Simulation summary

- Hf2N2O (P-3m1): SevenNet-0 (machine-learned potential) formation enthalpy -2.1 eV/atom
- InZn2AgS4 (I-42m): DFT (PBE) (remark: doubtful: it includes the strain energy of another functional's geometry) formation enthalpy -0.6 eV/atom
- RbCsGeBrI5 (Imm2): PET-OMAD-S (machine-learned potential) formation enthalpy -1.0 eV/atom
- BaPbV2O6 (P-6m2): DFT (PBE) formation enthalpy -2.2 eV/atom
- TaAlCSi (R3m): MACE-MPA-0 (machine-learned potential) formation enthalpy -0.2 eV/atom
- monoclinic HfO2: PW91 (remark: doubtful: it includes the strain energy of another functional's geometry) formation enthalpy -3.6 eV/atom [measured: formation enthalpy -1144.7 kJ/mol (monoclinic, 298 K)]
- Cu5ZnP2BiAs (Amm2): DFT (PBEsol) formation enthalpy 0.1 eV/atom
- Ir2PtNiSi4 (Pm): r2SCAN meta-GGA (remark: doubtful: it includes the strain energy of another functional's geometry) formation enthalpy -0.7 eV/atom
- GaNaS2 (I-42d): DFT (PBE) (remark: doubtful: it includes the strain energy of another functional's geometry) formation enthalpy -1.0 eV/atom
- Co6HfGe4Si2 (P-6m2): r2SCAN meta-GGA formation enthalpy -0.3 eV/atom
- TiNiZn2 (Fm-3m): DFT (PBEsol) formation enthalpy -0.2 eV/atom
- IrTe2 (P-3m1): PET-OMat-S (machine-learned potential) (remark: doubtful: it includes the strain energy of another functional's geometry) formation enthalpy -0.2 eV/atom